crystal, space group, functional, ΔHf [eV per atom]
BaCu₂GeS₂Se₂, #152, r²SCAN, -0.90